DFT (PBEsol) gives CrKH3 in Pm-3m a volume of 11.4 Å^3/atom.
DFT (PBE) gives wurtzite gallium(III) phosphide (+1.6% biaxial (10-10) strain at constant perpendicular cell length) an electron effective mass of 0.18 m₀. Measurements on unstrained GaP (F-43m) find an electron mass of 0.35 m_e (298 K).
HSE06@PBE predicts that Zn2CdO3 in Cm has a calculated band gap of 1.57 eV.
DFT (PBE) gives SnAgLi2 in Fm-3m an incompressibility of 42 GPa.
RPBE gives InScO3 in R3c (-1% (10-10) biaxial strain) a total energy per atom referenced to zero strain of 1.774 meV/atom and an average of the two in-plane principal stresses (tension taken as positive) of -2.260 GPa.
PBE0@PBE predicts that lonsdaleite (C) in P63/mmc (+1.6% biaxial strain in the (0001) plane, other dimensions held) has a calculated band gap of 5.16 eV. In the lab, unstrained C (phase not stated) shows a band gap of 5.48 eV (0 K, indirect).
PBE+D3(BJ) predicts that HfMoS4 in Pm (+2% biaxial strain in the (001) plane) has a DOS within ~0.2 eV of E_F of 0.578 states/eV per atom, a total energy per atom referenced to zero strain of 9.686 meV/atom and an average of the two in-plane principal stresses (tension taken as positive) of 4.143 GPa.
HSE06@PBE predicts that AgAlSSe in Cc has a calculated E_g^dir of 2.521 eV.
LDA (VWN) gives ReWSe2Te2 in P-6m2 a net spin moment of 0.00 Bohr magnetons per atom.
DFT (LDA) predicts that AlPbLiP2 in Pmmm has a volume of 22.6 Å^3/atom.
DFT (PBEsol) gives CdNaSb in Pnma (+0.8% (001) biaxial strain) (remark: without LO-TO splitting) a highest optical phonon frequency at Γ of 154 cm⁻¹.
DFT (PBE) predicts that In3AlO6 in R3 (-0.8% (0001) biaxial strain) has a cell length a of 5.341 Å, a lattice parameter c of 14.35 Å, a density ρ of 6.569 g/cc, a nearest-neighbor distance averaged over all atoms of 2.010 Å, a minimum distance from Al to its nearest neighbors of 1.931 Å and a d_max from Al to its first coordination shell of 2.001 Å.
DFT (PBE) predicts that HgMnS2 in Cm (-1.6% biaxial strain in the (001) plane) has a cell length a of 6.858 Å, a length of lattice vector b of 4.026 Å, a lattice parameter c of 6.792 Å, a density ρ of 5.662 g/cc, a nearest-neighbor distance averaged over all atoms of 2.420 Å and a minimum distance from S to its nearest neighbors of 2.369 Å.
PBE0 predicts that SnGeSi6 in R3m has a calculated E_g^dir of 1.375 eV.
PBE+D3(BJ) predicts that HfSn2S6 in P-3m1 has an E_f of -0.92 eV atom⁻¹.
DFT (LDA) predicts that manganese(III) sulfide (Mn2S3) in R-3c (remark: not the ground state) has a max. atomic spin moment m_s of 2.056 μ_B.
DFT (PBEsol) predicts that Pb2SSe in P4mm (remark: doubtful: it includes the strain energy of another functional's geometry) has an E_f of -0.57 eV atom⁻¹.
HSE06@PBE predicts that Sn3ZnO4 in Pmm2 (-1.5% biaxial strain in the (001) plane) has a calculated band gap of 0.73 eV.
DFT (PBEsol) gives a sheet of FeSe (remark: doubtful) a cell length a of 3.619 Å, a nearest-neighbor distance averaged over all atoms of 2.277 Å, a z_max − z_min of the atomic positions of 2.764 Å, a minimum distance from Fe to its nearest neighbors of 2.277 Å and a d_max from Fe to its first coordination shell of 2.559 Å.
PET-OMat-S (machine-learned potential) predicts that Mn2Ca3O8 in R-3m has a volume of 12.8 Å^3/atom.
DFT (PBE) gives Ga2TeS in Ima2 (-0.75% (001) biaxial strain) a d_max from S to its first coordination shell of 2.334 Å and a lattice strain Δd/d_0 of the (001) planes of 1.282 %.
DFT (PBEsol) predicts that PtNi3GeSi3 in Pm (+3% uniaxial strain along [100]) has a d_max from Ni to its first coordination shell of 2.857 Å and an avg. transverse strain ε_T of -1.172 %.
WC gives In3GaN4 in Pmm2 (remark: doubtful) a DOS within ~0.2 eV of E_F of 0.011 states/eV per atom.
DFT (LDA) gives magnesium germanium nitride (MgGeN2) in P3m1 a single-crystal elastic constant C33 of 301.8 GPa, a single-crystal elastic constant C44 of 60.01 GPa, a Poisson's ratio ν_H in the Hill approximation of 0.270, an aggregate compressional wave velocity V_P of 7.485 km/s, a transverse wave speed c_T in a polycrystalline solid of 4.204 km/s and a Debye temperature from elastic wave velocities of 613.8 K.